Calculated properties

AgNi2TeO6 (P1); r2SCAN+U; formation energy -1.00 eV per atom